DFT results

monoclinic SrZnB2O5 [C2, monoclinic] by r2SCAN → density 3.97 g/cm3, decomposition energy (negative if stable) 23 meV atom⁻¹, atomization energy per atom 5.93 eV per atom
monoclinic Co4ZnGa11 [P2/m, monoclinic] by r2SCAN+rVV10 → density 7.36 g/cm3, decomposition energy (negative if stable) 1 meV atom⁻¹, atomization energy per atom 3.63 eV per atom, DOS at E_F 0.35 per eV per atom
tetragonal LiAlTe2 [I-42d, tetragonal] by r2SCAN+rVV10 → density 4.05 g/cm3, decomposition energy (negative if stable) -56 meV atom⁻¹, atomization energy per atom 3.42 eV per atom
orthorhombic La2AlTe [Cmcm, orthorhombic] by r2SCAN → density 5.53 g/cm3, decomposition energy (negative if stable) 23 meV atom⁻¹, atomization energy per atom 4.56 eV per atom, DOS at E_F 0.41 per eV per atom
post-spinel NaV2O4 by r2SCAN+U → density 4.42 g/cm3, decomposition energy (negative if stable) -4 meV atom⁻¹
delta-AuSn [P63/mmc] by r2SCAN → density 11.38 g/cm3, decomposition energy (negative if stable) -33 meV atom⁻¹, atomization energy per atom 3.44 eV per atom, DOS at E_F 0.32 per eV per atom; vs observed: density 11.74 g/cm³ (δ, NiAs type)
tetragonal FeCo4Ni4 [I4/mmm, tetragonal] by r2SCAN → density 9.06 g/cm3, decomposition energy (negative if stable) 51 meV atom⁻¹, atomization energy per atom 4.68 eV per atom, DOS at E_F 0.97 per eV per atom
Ba7SrTa16O48 [P-31m] by r2SCANh → density 7.04 g/cm3, decomposition energy (negative if stable) 21 meV atom⁻¹
tetragonal FeCo3Ga2 [P4/mmm, tetragonal] by r2SCAN → density 8.86 g/cm3, decomposition energy (negative if stable) 25 meV atom⁻¹, atomization energy per atom 4.28 eV per atom, DOS at E_F 0.33 per eV per atom
Au [Fm-3m] by r2SCAN → density 18.65 g/cm3, atomization energy per atom 3.42 eV per atom, DOS at E_F 0.268 per eV per atom; vs observed: density 19.32 g/cm³ (cast), cohesive energy 92 kcal/mol (at 0 K)
hexagonal V2Cu3Sb4 [P6_3/mmc, hexagonal], no spin by r2SCAN → density 7.84 g/cm3, atomization energy per atom 3.54 eV per atom, DOS at E_F 0.494 per eV per atom
ScPd3Au2 [Cmmm] by r2SCAN → density 12.88 g/cm3, decomposition energy (negative if stable) -16 meV atom⁻¹, atomization energy per atom 4.51 eV per atom, DOS at E_F 0.31 per eV per atom
monoclinic double perovskite Sr2ScNbO6 by r2SCAN → density 5.19 g/cm3, decomposition energy (negative if stable) -65 meV atom⁻¹, atomization energy per atom 6.52 eV per atom
monoclinic YAl7C32N16H32Br24 [C2, monoclinic] by r2SCAN+D4 → density 2.67 g/cm3, decomposition energy (negative if stable) 210 meV atom⁻¹
hexagonal WAl5 [P6_322, hexagonal] by r2SCAN → density 5.84 g/cm3, decomposition energy (negative if stable) -25 meV atom⁻¹, atomization energy per atom 4.50 eV per atom, DOS at E_F 0.15 per eV per atom; vs observed: WAl5 (δ, hexagonal, P63): density 5.71 g/cm³ (X-ray)
tetragonal AgInTe2 [I-42d, tetragonal], no spin by r2SCAN+rVV10 → density 5.94 g/cm3, atomization energy per atom 3.03 eV per atom; vs observed: AgInTe2 (I-42d): cohesive energy 2.68 eV per atom (heat of atomization); AgInTe2 (chalcopyrite, I-42d): density 6.12 g/cm³ (X-ray)
monoclinic Ba3Ag2S4 [C2/m, monoclinic] by r2SCAN+rVV10 → density 5.32 g/cm3, decomposition energy (negative if stable) 10 meV atom⁻¹, atomization energy per atom 4.49 eV per atom
YCuTe2 [C2/m] by r2SCAN+rVV10 → density 6.20 g/cm3, decomposition energy (negative if stable) 14 meV atom⁻¹, atomization energy per atom 4.43 eV per atom
Bi3O2S3 [I4/mmm] by r2SCAN+rVV10 → density 7.63 g/cm3, decomposition energy (negative if stable) 31 meV atom⁻¹, atomization energy per atom 3.66 eV per atom
GaF3 [C2/m] by r2SCAN → density 4.05 g/cm3, atomization energy per atom 4.19 eV per atom; vs observed: GaF3 (R-3c): density 4.5 g/cm³, cohesive energy 4.35 eV per atom (heats of formation)
tetragonal CaMg12 [I4/mmm, tetragonal] by r2SCAN+rVV10 → density 1.75 g/cm3, decomposition energy (negative if stable) 15 meV atom⁻¹, atomization energy per atom 1.86 eV per atom, DOS at E_F 0.33 per eV per atom
tetragonal In2AlAs3 [I-4m2, tetragonal] by r2SCAN+rVV10 → density 5.09 g/cm3, decomposition energy (negative if stable) 13 meV atom⁻¹, atomization energy per atom 3.47 eV per atom
CdI2-type VI2 [P-3m1, trigonal] by r2SCAN+rVV10 → density 5.28 g/cm3, decomposition energy (negative if stable) -164 meV atom⁻¹, atomization energy per atom 3.47 eV per atom; vs observed: density 5.26 g/cm³, cohesive energy 3.4 eV per atom (heats of formation)
spinel Lu2CdS4 by r2SCAN → density 5.78 g/cm3, decomposition energy (negative if stable) -23 meV atom⁻¹, atomization energy per atom 4.97 eV per atom; vs observed: density 5.91 g/cm³ (spinel, calculated from lattice parameters)
rhombohedral Cu2FeSn3S8 [R-3m, rhombohedral] by r2SCAN+rVV10 → density 4.95 g/cm3, decomposition energy (negative if stable) 2 meV atom⁻¹, atomization energy per atom 3.93 eV per atom; vs observed: Cu2FeSn3S8 (rhodostannite, tetragonal, I41/a): density 4.79 g/cm³ (calculated from lattice parameters, X-ray)
orthorhombic BaSi [Cmcm, orthorhombic] by r2SCAN+rVV10 → density 4.42 g/cm3, decomposition energy (negative if stable) -27 meV atom⁻¹, atomization energy per atom 4.08 eV per atom, DOS at E_F 0.25 per eV per atom; vs observed: density 4.433 g/cm³ (X-ray)
rhombohedral LaGd15Cu16O48 [R32, rhombohedral] by HSE06 → density 8.17 g/cm3, decomposition energy (negative if stable) 120 meV atom⁻¹
Zr2TaGe2 [P4/mbm] by r2SCAN → density 9.20 g/cm3, decomposition energy (negative if stable) 19 meV atom⁻¹, atomization energy per atom 6.21 eV per atom, DOS at E_F 0.35 per eV per atom
tetragonal La10Se19 [P4_2/n, tetragonal] by r2SCAN+rVV10 → density 6.27 g/cm3, decomposition energy (negative if stable) -5 meV atom⁻¹, atomization energy per atom 5.33 eV per atom
higher manganese silicide Mn4Si7 by r2SCAN → density 5.39 g/cm3, decomposition energy (negative if stable) 18 meV atom⁻¹, atomization energy per atom 4.39 eV per atom; vs observed: density 5.186 g/cm³ (tetragonal Mn4Si7 type)
rhombohedral TaBe3 [R-3m, rhombohedral], no spin by r2SCAN → density 8.32 g/cm3, atomization energy per atom 5.10 eV per atom, DOS at E_F 0.251 per eV per atom; vs observed: TaBe3 (R-3m): density 8.345 g/cm³ (X-ray density)
orthorhombic YIrSi [Pnma, orthorhombic] by LDA → density 9.98 g/cm3, decomposition energy (negative if stable) -36 meV atom⁻¹, DOS at E_F 0.39 per eV per atom